We ran r2SCAN+rVV10 shifted to the HSE06 gap on Cs2CrRhS4 (C2/c) and found that its n(0) is 2.88, its optical permittivity ε_opt is 8.30, its refractive index at a wavelength of 589 nm is 2.90, its optical birefringence (λ → ∞) is 0.995, its optical anisotropy Δn (589 nm) is 1.682 and its energy at which direct absorption first reaches 1 per micrometre is 1.00 eV.

We ran r2SCAN on Ti9C4O2 (P-3c1) and found that its magnetization is 0.052 T and its spin polarization at the Fermi level is -16 %.

We ran r2SCAN on Ga2Au4Na (P21/c) and found that its imaginary part of the interband dielectric function at 0.5 eV is 92, its imaginary part of the interband dielectric function at 0.75 eV is 75, its imaginary part of the interband dielectric function at 1 eV is 59, its imaginary part of the interband dielectric function at 1.25 eV is 44, its imaginary part of the interband dielectric function at 1.5 eV is 33 and its imaginary part of the interband dielectric function at 2 eV is 22.

When Nb3Ti2B6 (Cmmm) is calculated with r2SCAN, the unscreened plasma frequency is 3.63 eV, the rms band velocity at the Fermi level is 5.23 ×10⁵ m/s, the interconnect figure of merit ρλ is 20.5 ×10⁻¹⁶ Ω m², the minimum unscreened plasma frequency is 2.97 eV, the Drude plasma energy (maximum over directions) is 4.41 eV and the electrical resistivity times electron mean free path (ρ·λ) for transport along the best axis is 14.5 ×10⁻¹⁶ Ω m².

When Ag5CuMg6 (Cmmm) is calculated with r2SCAN, the Cu 3d PDOS at EF (states/eV/Cu atom) is 0.052 and the Ag 4d PDOS at EF (states/eV/Ag atom) is 0.024.

We ran r2SCAN+rVV10 on C13H15NOS2 (P21) and found that its 2p-projected electron count per N site in the occupied bands is 3.3, its centroid of the occupied N 2p PDOS (E_VBM = 0) is -6.01 eV, its 3p-projected electron count per S site in the occupied bands is 4.1 and its centroid of the occupied S 3p PDOS (E_VBM = 0) is -2.10 eV.

We ran r2SCAN on LiY2TaO6 (R3) and found that its hole effective mass in the ab plane is 6.5 m_e and its hole effective mass along the c axis is 13 m_e.

We ran r2SCAN on BiPt4La6 (Cmcm) and found that its formation energy per atom is -1.16 eV per atom.

When VCN2F (Cmcm) is calculated with r2SCAN+rVV10, the dNN(C–N) is 1.22 Å and the dNN(V–F) is 2.00 Å.

We ran r2SCAN on La6Mg5Ga (Cmmm) and found that its real dielectric function ε1(633 nm) is -7.5 and its dielectric loss factor ε″ at 633 nm wavelength is 21.

When WCu3Te4 (P-43m) is calculated with r2SCAN+rVV10, the density of electronic states at εF is 0.54 per eV per atom.

When InZn4Au3La2 (P-4m2) is calculated with r2SCAN, the average volume of lanthanum atoms by Bader partitioning is 23.0 Å³, the average volume of gold atoms by Bader partitioning is 26.5 Å³, the average volume of zinc atoms by Bader partitioning is 15.9 Å³ and the average volume of indium atoms by Bader partitioning is 22.1 Å³.

When CrPdAgO4 (Imma) is calculated with r2SCAN+U shifted to the HSE06 gap, the index of refraction for a-polarized light (589 nm) is 4.07, the refractive index n along [010] at λ = 589 nm is 3.61 and the nc(589 nm) is 4.04.

When Au5Ag4Mn (P4/mmm) is calculated with r2SCAN, the formation energy per atom is -0.10 eV per atom.

We ran r2SCAN on SnNi2La (Pmma) and found that its unscreened Drude plasma energy is 3.58 eV, its minimum unscreened plasma energy over polarizations is 3.10 eV, its position of the lowest plasmon resonance is 12.41 eV, its plasmonic quality factor −ε1/ε2 at 633 nm is 0.02, its solar-weighted absorptance of an optically thick sample is 41 % and its visible transmittance T_vis at a film thickness of 10 nm is 27 %.

When Mn2ZrBC (Cmcm) is calculated with r2SCAN, the principal EFG component Vzz at the C site is -1.57 ×10²¹ V/m² and the EFG asymmetry (C) is 0.49.

When AlZn3Cu4 (I4/mmm) is calculated with r2SCAN, the dNN(Cu–Zn) is 2.53 Å and the dNN(Cu–Al) is 2.54 Å.

We ran r2SCAN on Mn6ScP4 (P-6m2) and found that its Sc 3d PDOS at EF (states/eV/Sc atom) is 0.43, its Mn 3d PDOS at EF (states/eV/Mn atom) is 0.53 and its P 3p PDOS at EF (states/eV/P atom) is 0.12.

When PtLa2Ca (Cmcm) is calculated with r2SCAN, the density of electronic states at εF is 0.89 per eV per atom.

We ran r2SCAN on Rh5CoHf6 (Cmmm) and found that its total magnetic moment per atom is 0.00 Bohr magnetons per atom.

We ran r2SCAN + spin-orbit coupling on Mn2VHf (Fm-3m) and found that its net spin magnetization is 0.50 T.

We ran r2SCAN on Ag2YF6 (C2/m) and found that its depth of the opposite-spin VBM below the overall VBM is 0.33 eV and its opposite-spin conduction band edge above the CBM is 3.00 eV.

When SrRb2I3Br (Immm) is calculated with r2SCAN+rVV10, the average Bader charge of Rb is 0.87 e, the average Bader charge of Sr is 1.53 e, the average Bader charge of I is -0.81 e and the average Bader charge of Br is -0.83 e.

We ran r2SCAN+rVV10 on C15H14F3N3O3 (P-1) and found that its electron m* (∥ a) is 3.1 m_e.

We ran r2SCAN on K3OsO6H2 (P21/m) and found that its density of states effective mass for electrons is 12 m_e, its 300 K effective density of conduction-band states NC is 9.9e+20 cm^-3, its energy separation to the next conduction band of the same spin is 0.00 eV, its separation between Ec↑ and Ec↓ is 0.16 eV, its mh is 13 m_e and its density of states effective mass of holes is 7.4 m_e.

When K3B12H12Cl (R-3m) is calculated with r2SCAN, the principal EFG component Vzz at the K site is -1.14 ×10²¹ V/m², the EFG asymmetry (K) is 0.19, the magnitude of CQ(K) is 1.66 MHz, the highest pure quadrupole resonance frequency of potassium is 0.833 MHz, the principal EFG component Vzz at the Cl site is -0.70 ×10²¹ V/m² and the EFG asymmetry (Cl) is 0.00.

When Pd2CaSi (Pnma) is calculated with r2SCAN, the unscreened plasma frequency is 3.69 eV, the rms band velocity at the Fermi level is 5.01 ×10⁵ m/s, the interconnect figure of merit ρλ is 18.9 ×10⁻¹⁶ Ω m², the minimum unscreened plasma frequency is 3.34 eV, the Drude plasma energy (maximum over directions) is 4.28 eV and the electrical resistivity times electron mean free path (ρ·λ) for transport along the best axis is 14.7 ×10⁻¹⁶ Ω m².

We ran r2SCAN on Au3Rh2La2 (C2/m) and found that its DOS(EF) (with SOC) is 0.42 per eV per atom.

When HfSc2Si2 (P4/mbm) is calculated with r2SCAN, the scandium site moment is 0.05 μB and the hafnium site moment is 0.12 μB.

We ran r2SCAN on chalcopyrite ZnSnN2 (I-42d) and found that its bulk/shear modulus ratio is 2.21, its longitudinal speed of sound is 6.10 km s⁻¹, its shear-wave speed cs is 3.24 km s⁻¹, its vm is 3.62 km s⁻¹, its Debye temperature is 453 K and its κL,min is 1.2 W/(m·K).

When Au3RbSe2 (P-3m1) is calculated with HSE06, the calculated lowest direct bandgap is 2.55 eV, the calculated Eg (with SOC) is 1.72 eV and the calculated minimum vertical band gap in the presence of SOC is 2.28 eV.

When Y6Sb2AsTe3 (C2/m) is calculated with r2SCAN+rVV10, the dNN(Y–As) is 2.83 Å, the dNN(Y–Sb) is 3.01 Å and the dNN(Y–Te) is 3.08 Å.